Computed values

a-InGaZnO (In:Ga:Zn = 4:1:1), O atom (bonded to 3 In; to 3 In and 1 Zn without the defect; 1.48 Å from the defect) at interstitial H (charge +1; as a hydroxyl; nearest metals Zn at 2.3 Å, In at 2.6 Å, Ga at 2.7 Å, In at 2.7 Å and In at 2.9 Å) by HSE06 on r2SCAN geometries (remark: such values missed their lab check; a learned potential made the glass; includes a lasting rearrangement of the glass; the sign means little, as η is near 1) => ¹⁷O quadrupolar coupling constant C_Q 4.06 MHz
W2CoB2 (Immm) by hybrid DFT (HSE06) (remark: not checked against measurements; this method has a lower state, which isn't used) => G/A (ballistic) across (111) 0.731 ×10¹⁵ S/m², orientation-averaged ballistic conductance per unit area 0.728 ×10¹⁵ S/m²
initially bare wurtzite ZnO(10-10) with 4.5 × 10¹⁴ O cm⁻² each replaced by 2 F, surface area of 1.34 nm² per cell by rev-vdW-DF2//r2SCAN+rVV10 => vacuum level shift relative to the unmodified surface, referenced to the electrostatic potential deep in the slab 1.22 eV
the reaction Al(dmap)Cl2* → AlCl2* + dmap* on Al-terminated θ-CuAl2(001), dmap: 1-dimethylamino-2-propoxide by optB88-vdW//rev-vdW-DF2 (remark: this method puts whole depositions too far uphill) => reaction energy for separately adsorbed reactants and products 0.26 eV
the gas-phase dissociative electron attachment e⁻ + Ni(C2Me2)(CO)3 → Ni(C2Me2)(CO)2⁻ + CO, C2Me2: 2-butyne by B2GP-PLYP-D3(BJ)//ωB97X-D3(BJ) (remark: not checked against measurements; the double hybrid and the other functionals disagree) => thermochemical onset at 0 K 1.33 eV
Ca + Ba system (two neutral atoms in free space), lowest electronic state found, relative to the separated-atom limit by scalar-relativistic LDA (remark: not checked against measurements; the basis may hold a barely bound electron too tightly) => V(r = 0.6 Å) 1044.4 eV
the reaction CH2N* → HCN* + H* on Co/Si-terminated CoSi(100) by rev-vdW-DF2 (remark: not checked against measurements) => reaction energy for separately adsorbed reactants and products 0.52 eV
intermediate in the aqueous cleavage of the Si-O bond of Si(OH)3-OAs(OH)2 (a cluster model of arsenic-doped oxide) by HF, 3 further explicit waters, etchant at 1 mol/L, associative path; at this point: adduct by B3LYP-D4/C-PCM => internuclear distance of the scissile Si–O bond to the leaving group 1.678 Å, interatomic distance between Si and F in the new bond 1.730 Å, ∠(new ligand–central atom–leaving group) 91 °
Si–N bond cleavage in the silicon oxynitride cluster model Si(OSiH3)(NH2)2-NHSiH3 by F⁻ in aqueous solution, 1 M etchant, 3 more waters treated explicitly, associative channel by LC-ωPBE-D3(BJ)/SMD//B3LYP-D4 (remark: this method missed its lab check; ωB97M-V's Si-N barriers are far below those from measured etch rates) => ΔG‡(25 °C, largest rise from reactants or any earlier minimum) 85.3 kJ/mol, decadic logarithm of the Eyring–Polanyi rate per bond in s⁻¹ at 25 °C with etchant at 1 mol dm⁻³ -2.2
the gas-phase dissociative ionization e⁻ + BH(OiPr) → BH⁺ + OiPr + 2 e⁻ by CCSD(T)//ωB97X-D3(BJ) (remark: not checked against measurements) => thermochemical onset at 0 K 14.86 eV
elementary step CH2CCCCH* + * → CHCCCCH* + H* on Mo(110) by rev-vdW-DF2 (remark: not checked against measurements) => reaction energy for separately adsorbed reactants and products -0.50 eV
non-crystalline Si3N4 with 4.3 surface NH2 and 4.3 surface NH per square nanometer, reaction N-H* + MoO2Cl2 → N-MoO2Cl* + HCl at a full inhibitor layer of 1,2,4-triazole (bound by triazole + NH2* → C2H2N3* + NH3; 3.4 per nm²), 1.16 nm² slab cell, gas phase at 10 Pa by transition-state theory on rev-vdW-DF2//r2SCAN+rVV10 (remark: not checked against measurements; its edge-sharing tetrahedra may be unusually reactive; one patch of a glass that a learned potential made; other bonds change too; the slab has a lower form; with estimated vibrations) => log10 of the net rate per site in s⁻¹ at 250 °C, for this reaction in the absence of competing ones -6.2, log10 of the net rate per site in s⁻¹ at 400 °C, for this reaction in the absence of competing ones -5.0, log10 of the net rate per site in s⁻¹ at 550 °C, for this reaction in the absence of competing ones -4.1
amorphous InGaZnO4 of low density (5.53 g/cm³), O atom (bonded to 1 In, 1 Ga and 1 Zn; 2.89 Å from the defect) at interstitial H (charge -1; as H on metal; nearest metals Zn at 1.7 Å, In at 1.9 Å, Ga at 3.1 Å, Ga at 3.4 Å and Zn at 3.4 Å) by DFT (r2SCAN) (remark: not checked against measurements; a learned potential made the glass; usually not the lowest form at this charge; without the cell's charged background, about 0.2 eV higher per unit of positive charge; with the core hole its sign may differ) => O 1s binding energy shift in the initial-state approximation, relative to the O mean in the pristine film -0.10 eV, initial-state chemical shift of the O 1s XPS binding energy from the same atom's defect-free value -0.38 eV
S + Ga system (two neutral atoms in free space), head-on approach along the lowest potential curve found, at the stated c.m. energy by scalar-relativistic PBE0 (remark: not checked against measurements) => minimum internuclear distance at a collision energy of 1000 eV 0.4949 Å, minimum internuclear distance at a collision energy of 3000 eV 0.3282 Å
amorphous In-Ga-Zn oxide (In:Ga:Zn = 4:2:3), O atom (bonded to 1 In, 1 Ga and 1 Zn at 1.84 to 2.20 Å), defect-free, quenched sample 1 by LAK on r2SCAN geometries (remark: such values missed their lab check; a learned potential made the glass) => ¹⁷O quadrupolar coupling constant C_Q 4.72 MHz
gas-phase reaction MoO2F2⁻ → MoO2F⁻ + F by ωB97M-V//ωB97X-D3(BJ) (remark: not checked against measurements) => E_diss at 0 K 5.41 eV
clean Ru(0001) surface, reaction RuO4 → RuO3* + O* at a full inhibitor layer of methanesulfonic acid (bound by MeSO3H → CH3SO3* + ½ H2; 5.7 per nm²), less one molecule per cell,, 1.57 nm² slab cell, gas phase at 10 Pa by transition-state theory on r2SCAN+rVV10 (remark: not checked against measurements; from a constrained structure, not a true saddle; the inhibitors move aside, over an unknown barrier; with estimated vibrations) => Arrhenius activation energy of the reaction from the adsorbed state at 250 °C 0.99 eV, log10 of the attempt frequency for reaction from the adsorbed state in s⁻¹ at 250 °C 13.2, log10 of the rate constant from the adsorbed state in s⁻¹ at 250 °C 3.7, decadic logarithm of the reverse reaction rate constant, k in s⁻¹, at 250 °C 5.5, log10 of the site-normalised forward rate (s⁻¹) at 250 °C, reverse step neglected 3.6
dissociation of Ti(CH3CH(CH2)CH3)Br3* into Ti(CH3C(CH2)CH3)Br3* and H* on Al-terminated Al3Ti(110) by harmonic transition-state theory on r2SCAN+rVV10//rev-vdW-DF2 (remark: the same calculation in rev-vdW-DF2 missed its lab check on barriers; may include the slab's own magnetism; further bonds break past the saddle) => log10 of the forward rate constant in s⁻¹ at 200 °C 7.1, log10 of the forward rate constant in s⁻¹ at 300 °C 8.2, log10 of the forward rate constant in s⁻¹ at 400 °C 8.9, common logarithm of the rate constant of the back reaction in s⁻¹ per site, at 300 °C and unit coverages 11.3
gas-phase dissociation Rh(hfac)(CO)2⁻ → Rh(hfac)(CO)⁻ + CO, hfac: hexafluoroacetylacetonato by ωB97M-V//ωB97X-D3(BJ) (remark: not checked against measurements) => E_diss at 0 K 1.52 eV
wurtzite AlN, N_i-Ge_Al pair, charge-state-specific ground-state geometry by hybrid DFT (HSE06) (remark: not checked against measurements) => algebraically smallest eigenvalue of Pij, the elastic dipole tensor, in the 0 charge state (positive if the crystal expands) 9.3 eV, intermediate principal elastic dipole component, charge 0 (sign convention: positive = expansive) 9.9 eV, largest eigenvalue of the defect force-dipole tensor at charge 0 (positive when the defect expands the lattice) 23.2 eV
Rh vacancy on Rh-terminated Pnma Rh2Si(100), lowest-energy termination, no surface reconstruction by RPBE + transition-state theory with r2SCAN vibrations (remark: the same calculation in r2SCAN missed its lab check on pure metals' adatoms; a lower form of the defect may exist) => log10[Dd (cm²/s)] along [010] at T = 300 °C -7.6, lg(δD) for surface mass transport parallel to [010], δD in cm³/s, T = 100 °C, stoichiometric crystal -21.8, lg(δD) for surface mass transport parallel to [010], δD in cm³/s, T = 300 °C, stoichiometric crystal -18.0, lg(δD) for surface mass transport parallel to [010], δD in cm³/s, T = 400 °C, stoichiometric crystal -17.0
wurtzite CdSe (P63mc), interstitial Ni, in the growth that favours it most, with chemical potentials relative to the elements of 0 eV for Ni by r2SCAN+rVV10 with HSE06 band edges (remark: a lower state may be missing; not checked against measurements) => E_form at the VBM (q = +2) 0.25 eV, E_form at the VBM (q = +1) 0.44 eV, E_form at the VBM (q = 0) 1.98 eV, defect formation energy E^f for a mid-gap Fermi level 1.24 eV
Al vacancy on Al/Ta-terminated D022 Al3Ta(112), bulk-terminated surface by RPBE (remark: not checked against measurements; its lowest form is Ta vacancy plus Ta on Al's site) => effective formation energy (stoichiometric bulk reference, 300 °C) 1.06 eV
gas-phase reaction SiMe3(NC4H8) + H2O → SiMe2(NC4H8)(OH) + CH4, NC4H8: pyrrolidino by ωB97M(2)//PBE0-D3(BJ) (remark: not checked against measurements; the barrier from the reactants' complex may be much higher) => one-step activation enthalpy at 298 K relative to the separated reactants 185.8 kJ/mol